ZrSnSi2O8 (Immm, No. 71), -4.5% biaxial strain in the (001) plane
functional: PBEsol
volume: 9 Å^3/atom

Mo2SSe2Te (Cm, No. 8)
functional: PET-OMAD-S+D3(BJ) (machine-learned potential)
isotropic shear modulus μ (Hill approximation): 43.54 GPa
VRH-averaged elastic modulus E: 108.9 GPa
Poisson's ratio (Hill): 0.251